First-principles data

Task: estimate the r²SCAN + Boltzmann transport with a constant relaxation time result for C15 Pt2Ca (Fd-3m, No. 227) (r²SCAN geometry) (remark: this method missed its lab check on Hall coefficients for a constant mean free path; the mean Hall coefficient's sign depends on the scattering that is assumed).
Answer: low-field ordinary Hall constant at 295 K (positive if hole-like) 1.65 ×10⁻¹⁰ m³/C

Task: estimate the PBEsol + Boltzmann transport with a constant mean free path result for YVB4 (yttrium vanadium boride) (Pbam, No. 55) (DFT-r2SCAN optimised structure, c_0 < a_0 < b_0) (remark: the same calculation in r2SCAN missed its lab check; so anisotropic that a polycrystal's value can lie far from the mean).
Answer: low-field Hall coefficient R_0 for H ∥ a at T = 295 K -26.9 ×10⁻¹⁰ m³/C, low-field Hall coefficient R_0 for H ∥ b at T = 295 K -18.3 ×10⁻¹⁰ m³/C, weak-field ordinary Hall constant at 295 K for a c-axis field (positive if hole-like) 26.9 ×10⁻¹⁰ m³/C and directional mean of the ordinary Hall coefficient for ω_cτ ≪ 1 at 295 K (R_H < 0 for electrons) -6.11 ×10⁻¹⁰ m³/C

Task: estimate the PBEsol + Boltzmann transport with a constant relaxation time result for the Sr-Zn compound SrZn2 (Imma, No. 74) (r2SCAN cell and atomic positions, with b > c > a) (remark: the same calculation in r2SCAN missed its lab check on Hall coefficients for a constant mean free path; a component's sign depends on the scattering that is assumed).
Answer: low-field Hall coefficient R_0 for H ∥ a at T = 295 K -3.49 ×10⁻¹⁰ m³/C, low-field Hall coefficient R_0 for H ∥ b at T = 295 K 3.92 ×10⁻¹⁰ m³/C, weak-field ordinary Hall constant at 295 K for a c-axis field (positive if hole-like) 2.91 ×10⁻¹⁰ m³/C and directional mean of the ordinary Hall coefficient for ω_cτ ≪ 1 at 295 K (R_H < 0 for electrons) 1.12 ×10⁻¹⁰ m³/C

Task: estimate the HSE06 + Boltzmann transport with a constant mean free path result for KCu4Se3 (potassium copper selenide) (P4/mmm, No. 123) (r²SCAN geometry) (remark: the same calculation in r2SCAN missed its lab check; so anisotropic that a polycrystal's value can lie far from the mean).
Answer: low-field Hall coefficient R_0 for H ∥ a at T = 295 K 11.6 ×10⁻¹⁰ m³/C, weak-field ordinary Hall constant at 295 K for a c-axis field (positive if hole-like) 6.85 ×10⁻¹⁰ m³/C and directional mean of the ordinary Hall coefficient for ω_cτ ≪ 1 at 295 K (R_H < 0 for electrons) 10.0 ×10⁻¹⁰ m³/C

Task: estimate the HSE06 + Boltzmann transport with a constant relaxation time result for the Zr-Pd compound Zr3Pd4 (R-3, No. 148) (r²SCAN geometry) (remark: the same calculation in r2SCAN missed its lab check on Hall coefficients for a constant mean free path; a component's sign depends on the scattering that is assumed).
Answer: low-field Hall coefficient R_0 for H ∥ a at T = 295 K 2.42 ×10⁻¹⁰ m³/C, weak-field ordinary Hall constant at 295 K for a c-axis field (positive if hole-like) -2.53 ×10⁻¹⁰ m³/C and directional mean of the ordinary Hall coefficient for ω_cτ ≪ 1 at 295 K (R_H < 0 for electrons) 0.766 ×10⁻¹⁰ m³/C

Task: estimate the r²SCAN + Boltzmann transport with a constant relaxation time result for the Au-Al compound AuAl (P2_1/m, No. 11) (structure optimized with r2SCAN, axes chosen so that c > a > b) (remark: this method missed its lab check on Hall coefficients for a constant mean free path; a component's sign depends on the scattering that is assumed; so anisotropic that a polycrystal's value can lie far from the mean).
Answer: directional mean of the ordinary Hall coefficient for ω_cτ ≪ 1 at 295 K (R_H < 0 for electrons) 0.039 ×10⁻¹⁰ m³/C

Q: What does PBEsol + Boltzmann transport with electron-phonon scattering give for β-PdH (remark: the same calculation in r2SCAN missed its lab check on Hall coefficients for a constant mean free path; the lattice has imaginary phonons at 295 K in one or more functionals; the phonons aren't converged)?
A: The low-field ordinary Hall constant at 295 K (positive if hole-like) is -0.430 ×10⁻¹⁰ m³/C and the μ_Hall (T = 295 K, e-ph scattering only) is 1.1 cm²/Vs.

Q: What does LAK + Boltzmann transport with a constant relaxation time give for the Ir-Bi compound IrBi2 (P2_1/c, No. 14) (structure optimized with r2SCAN, axes chosen so that c > a > b) (remark: the same calculation in r2SCAN missed its lab check on Hall coefficients for a constant mean free path; without dispersion, so weakly bound layers or chains may lie too far apart; its Fermi surface is small, so slight doping could change this greatly; so anisotropic that a polycrystal's value can lie far from the mean)?
A: The directional mean of the ordinary Hall coefficient for ω_cτ ≪ 1 at 295 K (R_H < 0 for electrons) is 9.72 ×10⁻¹⁰ m³/C.

Q: What does HSE06 + Boltzmann transport with a constant mean free path give for Zr3Cu4Ge2 (zirconium copper germanide) (P-62m, No. 189) (r²SCAN geometry) (remark: the same calculation in r2SCAN missed its lab check)?
A: The low-field Hall coefficient R_0 for H ∥ a at T = 295 K is -12.3 ×10⁻¹⁰ m³/C, the weak-field ordinary Hall constant at 295 K for a c-axis field (positive if hole-like) is -7.96 ×10⁻¹⁰ m³/C and the directional mean of the ordinary Hall coefficient for ω_cτ ≪ 1 at 295 K (R_H < 0 for electrons) is -10.9 ×10⁻¹⁰ m³/C.

Q: What does HSE06 + Boltzmann transport with a constant relaxation time give for full-Heusler Ga2IrLi (r²SCAN geometry) (remark: the same calculation in r2SCAN missed its lab check on Hall coefficients for a constant mean free path)?
A: The low-field ordinary Hall constant at 295 K (positive if hole-like) is 1.05 ×10⁻¹⁰ m³/C.

Task: estimate the LAK + Boltzmann transport with a constant relaxation time result for TiP (P63/mmc) (r2SCAN structure) (remark: the same calculation in r2SCAN missed its lab check on Hall coefficients for a constant mean free path; the mean Hall coefficient's sign depends on the scattering that is assumed).
Answer: low-field Hall coefficient R_0 for H ∥ a at T = 295 K 1.76 ×10⁻¹⁰ m³/C, weak-field ordinary Hall constant at 295 K for a c-axis field (positive if hole-like) -1.51 ×10⁻¹⁰ m³/C and directional mean of the ordinary Hall coefficient for ω_cτ ≪ 1 at 295 K (R_H < 0 for electrons) 0.667 ×10⁻¹⁰ m³/C

Task: estimate the LAK + Boltzmann transport with a constant relaxation time result for LuRhIn (Pnma) (r2SCAN structure, axes b < a < c) (remark: the same calculation in r2SCAN missed its lab check on Hall coefficients for a constant mean free path; so anisotropic that a polycrystal's value can lie far from the mean).
Answer: low-field Hall coefficient R_0 for H ∥ a at T = 295 K 4.07 ×10⁻¹⁰ m³/C, low-field Hall coefficient R_0 for H ∥ b at T = 295 K 5.91 ×10⁻¹⁰ m³/C, weak-field ordinary Hall constant at 295 K for a c-axis field (positive if hole-like) 3.48 ×10⁻¹⁰ m³/C and directional mean of the ordinary Hall coefficient for ω_cτ ≪ 1 at 295 K (R_H < 0 for electrons) 4.49 ×10⁻¹⁰ m³/C

Task: estimate the HSE06 + Boltzmann transport with a constant mean free path result for MnP-type MoAs (Pnma) (r2SCAN structure, axes b < a < c) (remark: the same calculation in r2SCAN missed its lab check).
Answer: low-field Hall coefficient R_0 for H ∥ a at T = 295 K -4.84 ×10⁻¹⁰ m³/C, low-field Hall coefficient R_0 for H ∥ b at T = 295 K -8.53 ×10⁻¹⁰ m³/C, weak-field ordinary Hall constant at 295 K for a c-axis field (positive if hole-like) 1.94 ×10⁻¹⁰ m³/C and directional mean of the ordinary Hall coefficient for ω_cτ ≪ 1 at 295 K (R_H < 0 for electrons) -3.81 ×10⁻¹⁰ m³/C

Q: What does r²SCAN + SOC + Boltzmann transport with a constant mean free path give for BaAl2Si2 (barium aluminum silicide) (Pnma, No. 62) (structure optimized with r2SCAN, axes chosen so that c > a > b) (remark: the same calculation in r2SCAN missed its lab check; its Fermi surface is small, so slight doping could change this greatly; the mean Hall coefficient's sign depends on the scattering that is assumed; so anisotropic that a polycrystal's value can lie far from the mean)?
A: The low-field Hall coefficient R_0 for H ∥ a at T = 295 K is 108 ×10⁻¹⁰ m³/C, the low-field Hall coefficient R_0 for H ∥ b at T = 295 K is 32.5 ×10⁻¹⁰ m³/C, the weak-field ordinary Hall constant at 295 K for a c-axis field (positive if hole-like) is -44.3 ×10⁻¹⁰ m³/C and the directional mean of the ordinary Hall coefficient for ω_cτ ≪ 1 at 295 K (R_H < 0 for electrons) is 32.1 ×10⁻¹⁰ m³/C.

Q: What does LAK + Boltzmann transport with a constant relaxation time give for Sc2Pt3Si2 (Pbam) (r2SCAN structure, axes c < a < b) (remark: the same calculation in r2SCAN missed its lab check on Hall coefficients for a constant mean free path; the mean Hall coefficient's sign depends on the scattering that is assumed; so anisotropic that a polycrystal's value can lie far from the mean)?
A: The low-field Hall coefficient R_0 for H ∥ a at T = 295 K is 22.2 ×10⁻¹⁰ m³/C, the low-field Hall coefficient R_0 for H ∥ b at T = 295 K is -10.4 ×10⁻¹⁰ m³/C, the weak-field ordinary Hall constant at 295 K for a c-axis field (positive if hole-like) is -4.16 ×10⁻¹⁰ m³/C and the directional mean of the ordinary Hall coefficient for ω_cτ ≪ 1 at 295 K (R_H < 0 for electrons) is 2.53 ×10⁻¹⁰ m³/C.

Task: estimate the HSE06 + Boltzmann transport with a constant mean free path result for Nb5Si3B (P6_3/mcm, No. 193) (r²SCAN geometry) (remark: the same calculation in r2SCAN missed its lab check; the mean Hall coefficient's sign depends on the scattering that is assumed).
Answer: low-field Hall coefficient R_0 for H ∥ a at T = 295 K -0.953 ×10⁻¹⁰ m³/C, weak-field ordinary Hall constant at 295 K for a c-axis field (positive if hole-like) 4.62 ×10⁻¹⁰ m³/C and directional mean of the ordinary Hall coefficient for ω_cτ ≪ 1 at 295 K (R_H < 0 for electrons) 0.904 ×10⁻¹⁰ m³/C

Q: What does LAK + Boltzmann transport with a constant relaxation time give for tetragonal Ni2BaP4 (r²SCAN geometry) (remark: the same calculation in r2SCAN missed its lab check on Hall coefficients for a constant mean free path)?
A: The low-field Hall coefficient R_0 for H ∥ a at T = 295 K is 3.45 ×10⁻¹⁰ m³/C, the weak-field ordinary Hall constant at 295 K for a c-axis field (positive if hole-like) is 2.62 ×10⁻¹⁰ m³/C and the directional mean of the ordinary Hall coefficient for ω_cτ ≪ 1 at 295 K (R_H < 0 for electrons) is 3.17 ×10⁻¹⁰ m³/C.

Q: What does PBEsol + Boltzmann transport with electron-phonon scattering give for CaF2-type CoSi2 (remark: the same calculation in r2SCAN missed its lab check on Hall coefficients for a constant mean free path)?
A: The low-field ordinary Hall constant at 295 K (positive if hole-like) is 2.15 ×10⁻¹⁰ m³/C and the μ_Hall (T = 295 K, e-ph scattering only) is 24 cm²/Vs.

Q: What does HSE06 + Boltzmann transport with a constant mean free path give for the Li-Rh-Ga compound Li2RhGa (F-43m, No. 216) (r²SCAN geometry) (remark: the same calculation in r2SCAN missed its lab check; the mean Hall coefficient's sign depends on the scattering that is assumed)?
A: The low-field ordinary Hall constant at 295 K (positive if hole-like) is -0.255 ×10⁻¹⁰ m³/C.

Q: What does PBEsol + Boltzmann transport with a constant relaxation time give for YCoSi2 (yttrium cobalt silicide) (Cmcm, No. 63) (DFT-r2SCAN optimised structure, c_0 < a_0 < b_0) (remark: the same calculation in r2SCAN missed its lab check on Hall coefficients for a constant mean free path; so anisotropic that a polycrystal's value can lie far from the mean)?
A: The low-field Hall coefficient R_0 for H ∥ a at T = 295 K is 2.47 ×10⁻¹⁰ m³/C, the low-field Hall coefficient R_0 for H ∥ b at T = 295 K is 0.677 ×10⁻¹⁰ m³/C, the weak-field ordinary Hall constant at 295 K for a c-axis field (positive if hole-like) is 1.46 ×10⁻¹⁰ m³/C and the directional mean of the ordinary Hall coefficient for ω_cτ ≪ 1 at 295 K (R_H < 0 for electrons) is 1.54 ×10⁻¹⁰ m³/C.

Task: estimate the PBEsol + Boltzmann transport with a constant mean free path result for Nb5Ga13 (Cmmm) (r2SCAN structure, axes c < a < b) (remark: the same calculation in r2SCAN missed its lab check; so anisotropic that a polycrystal's value can lie far from the mean).
Answer: low-field Hall coefficient R_0 for H ∥ a at T = 295 K 5.71 ×10⁻¹⁰ m³/C, low-field Hall coefficient R_0 for H ∥ b at T = 295 K 8.67 ×10⁻¹⁰ m³/C, weak-field ordinary Hall constant at 295 K for a c-axis field (positive if hole-like) 7.26 ×10⁻¹⁰ m³/C and directional mean of the ordinary Hall coefficient for ω_cτ ≪ 1 at 295 K (R_H < 0 for electrons) 7.21 ×10⁻¹⁰ m³/C

Q: What does LAK + Boltzmann transport with a constant mean free path give for C54 TiSi2 (Fddd) (r2SCAN structure, axes a < b < c) (remark: the same calculation in r2SCAN missed its lab check; the mean Hall coefficient's sign depends on the scattering that is assumed)?
A: The low-field Hall coefficient R_0 for H ∥ a at T = 295 K is 1.97 ×10⁻¹⁰ m³/C, the low-field Hall coefficient R_0 for H ∥ b at T = 295 K is 1.60 ×10⁻¹⁰ m³/C, the weak-field ordinary Hall constant at 295 K for a c-axis field (positive if hole-like) is 2.17 ×10⁻¹⁰ m³/C and the directional mean of the ordinary Hall coefficient for ω_cτ ≪ 1 at 295 K (R_H < 0 for electrons) is 1.92 ×10⁻¹⁰ m³/C.

Q: What does PBEsol + Boltzmann transport with a constant mean free path give for the K-Mg-Sn compound K2Mg5Sn3 (I4/mmm, No. 139) (r²SCAN geometry) (remark: the same calculation in r2SCAN missed its lab check; a component's sign depends on the scattering that is assumed; so anisotropic that a polycrystal's value can lie far from the mean; numerically unsure, as it hardly conducts in one direction)?
A: The low-field Hall coefficient R_0 for H ∥ a at T = 295 K is -30.0 ×10⁻¹⁰ m³/C, the weak-field ordinary Hall constant at 295 K for a c-axis field (positive if hole-like) is 23.2 ×10⁻¹⁰ m³/C and the directional mean of the ordinary Hall coefficient for ω_cτ ≪ 1 at 295 K (R_H < 0 for electrons) is -12.3 ×10⁻¹⁰ m³/C.

Task: estimate the r²SCAN + Boltzmann transport with a constant relaxation time result for the Cs-Hg compound CsHg (P-1, No. 2) (r²SCAN geometry, a < b < c setting) (remark: this method missed its lab check on Hall coefficients for a constant mean free path; the mean Hall coefficient's sign depends on the scattering that is assumed).
Answer: directional mean of the ordinary Hall coefficient for ω_cτ ≪ 1 at 295 K (R_H < 0 for electrons) -2.17 ×10⁻¹⁰ m³/C

Q: What does r²SCAN + Boltzmann transport with a constant mean free path give for Zr5Sn3P (P63/mcm) (r2SCAN structure) (remark: this method missed its lab check; a component's sign depends on the scattering that is assumed)?
A: The low-field Hall coefficient R_0 for H ∥ a at T = 295 K is 9.31 ×10⁻¹⁰ m³/C, the weak-field ordinary Hall constant at 295 K for a c-axis field (positive if hole-like) is 1.20 ×10⁻¹⁰ m³/C and the directional mean of the ordinary Hall coefficient for ω_cτ ≪ 1 at 295 K (R_H < 0 for electrons) is 6.61 ×10⁻¹⁰ m³/C.

Task: estimate the PBEsol + Boltzmann transport with a constant mean free path result for TiIrSi (Pnma) (r2SCAN structure, axes b < a < c) (remark: the same calculation in r2SCAN missed its lab check; a component's sign depends on the scattering that is assumed).
Answer: low-field Hall coefficient R_0 for H ∥ a at T = 295 K -1.34 ×10⁻¹⁰ m³/C, low-field Hall coefficient R_0 for H ∥ b at T = 295 K 0.612 ×10⁻¹⁰ m³/C, weak-field ordinary Hall constant at 295 K for a c-axis field (positive if hole-like) -0.275 ×10⁻¹⁰ m³/C and directional mean of the ordinary Hall coefficient for ω_cτ ≪ 1 at 295 K (R_H < 0 for electrons) -0.335 ×10⁻¹⁰ m³/C

Task: estimate the r²SCAN + SOC + Boltzmann transport with a constant mean free path result for the Cs-Au-Sn compound Cs4Au7Sn2 (R-3m, No. 166) (r²SCAN geometry) (remark: the same calculation in r2SCAN missed its lab check; a component's sign depends on the scattering that is assumed).
Answer: low-field Hall coefficient R_0 for H ∥ a at T = 295 K -0.392 ×10⁻¹⁰ m³/C, weak-field ordinary Hall constant at 295 K for a c-axis field (positive if hole-like) -39.8 ×10⁻¹⁰ m³/C and directional mean of the ordinary Hall coefficient for ω_cτ ≪ 1 at 295 K (R_H < 0 for electrons) -13.5 ×10⁻¹⁰ m³/C

Task: estimate the r²SCAN + SOC + Boltzmann transport with a constant mean free path result for the Al-W compound Al5W (P6_322, No. 182) (r²SCAN geometry) (remark: the same calculation in r2SCAN missed its lab check).
Answer: low-field Hall coefficient R_0 for H ∥ a at T = 295 K -5.35 ×10⁻¹⁰ m³/C, weak-field ordinary Hall constant at 295 K for a c-axis field (positive if hole-like) -0.207 ×10⁻¹⁰ m³/C and directional mean of the ordinary Hall coefficient for ω_cτ ≪ 1 at 295 K (R_H < 0 for electrons) -3.64 ×10⁻¹⁰ m³/C

Q: What does HSE06 + Boltzmann transport with a constant mean free path give for BaMg2 (P63/mmc) (r2SCAN structure) (remark: the same calculation in r2SCAN missed its lab check; so anisotropic that a polycrystal's value can lie far from the mean)?
A: The low-field Hall coefficient R_0 for H ∥ a at T = 295 K is 6.21 ×10⁻¹⁰ m³/C, the weak-field ordinary Hall constant at 295 K for a c-axis field (positive if hole-like) is 8.12 ×10⁻¹⁰ m³/C and the directional mean of the ordinary Hall coefficient for ω_cτ ≪ 1 at 295 K (R_H < 0 for electrons) is 6.85 ×10⁻¹⁰ m³/C.

Task: estimate the HSE06 + Boltzmann transport with a constant mean free path result for ScOs3B4 (scandium osmium boride) (Cmcm, No. 63) (r2SCAN cell and atomic positions, with b > c > a) (remark: the same calculation in r2SCAN missed its lab check; the mean Hall coefficient's sign depends on the scattering that is assumed; so anisotropic that a polycrystal's value can lie far from the mean; numerically unsure, as it hardly conducts in one direction).
Answer: low-field Hall coefficient R_0 for H ∥ a at T = 295 K 9.04 ×10⁻¹⁰ m³/C, low-field Hall coefficient R_0 for H ∥ b at T = 295 K -3.69 ×10⁻¹⁰ m³/C, weak-field ordinary Hall constant at 295 K for a c-axis field (positive if hole-like) -0.527 ×10⁻¹⁰ m³/C and directional mean of the ordinary Hall coefficient for ω_cτ ≪ 1 at 295 K (R_H < 0 for electrons) 1.61 ×10⁻¹⁰ m³/C

Task: estimate the r²SCAN + Boltzmann transport with a constant mean free path result for MoP2 (molybdenum phosphide) (Cmc2_1, No. 36) (r2SCAN cell and atomic positions, with b > c > a) (remark: this method missed its lab check; a component's sign depends on the scattering that is assumed; so anisotropic that a polycrystal's value can lie far from the mean).
Answer: low-field Hall coefficient R_0 for H ∥ a at T = 295 K -14.1 ×10⁻¹⁰ m³/C, low-field Hall coefficient R_0 for H ∥ b at T = 295 K 7.49 ×10⁻¹⁰ m³/C, weak-field ordinary Hall constant at 295 K for a c-axis field (positive if hole-like) -20.5 ×10⁻¹⁰ m³/C and directional mean of the ordinary Hall coefficient for ω_cτ ≪ 1 at 295 K (R_H < 0 for electrons) -9.02 ×10⁻¹⁰ m³/C

Task: estimate the r²SCAN + Boltzmann transport with a constant mean free path result for Nb2GaC MAX phase (P63/mmc) (r2SCAN structure) (remark: this method missed its lab check; a component's sign depends on the scattering that is assumed; so anisotropic that a polycrystal's value can lie far from the mean).
Answer: low-field Hall coefficient R_0 for H ∥ a at T = 295 K -1.18 ×10⁻¹⁰ m³/C, weak-field ordinary Hall constant at 295 K for a c-axis field (positive if hole-like) 1.01 ×10⁻¹⁰ m³/C and directional mean of the ordinary Hall coefficient for ω_cτ ≪ 1 at 295 K (R_H < 0 for electrons) -0.446 ×10⁻¹⁰ m³/C